formula & space group & theory & remark & magnetic moment per atom [μ_B/atom] \\
\hline
Cs$_{2}$Hg$_{3}$Se$_{4}$ & Ibam & r²SCAN+rVV10 & - & 0.00 \\
MgS & P42/mnm & r2SCAN & - & 0.00 \\
Hf$_{12}$Ti$_{8}$Be$_{2}$Ga$_{5}$Sb$_{9}$ & P-62m & PBEsol & - & 0.00 \\
CuSn2SbTe4 & R3m & r2SCAN & - & 0.00 \\
BiInO$_{3}$ (bismuth indate) & Pna2$_{1}$ & HSE06 & - & 0.00 \\
ZnAs$_{6}$ & Cm & HSE06 & - & 0.00 \\
Cr2B5 & P-3m1 & r2SCAN & the magnetic order is undecided & 0.00 \\
LaPtIr$_{2}$O$_{6}$ & Cmmm & r2SCAN & - & 0.00 \\
AlMo$_{3}$O$_{8}$ & P-1 & r2SCAN & - & 0.00 \\
cubic antiperovskite manganese copper nitride & - & r2SCAN & the magnetic order is undecided & 2.14 \\
MgTe$_{3}$ & Cmcm & HSEsol & - & 0.00 \\
LiAl$_{2}$TaN$_{4}$ & Pmn2$_{1}$ & r2SCAN & - & 0.00 \\